rev-vdW-DF2 gives a 2D form of Sn₂AsBr in No. 31 (1 ML) an energy of cleavage of 0.29 J m-2.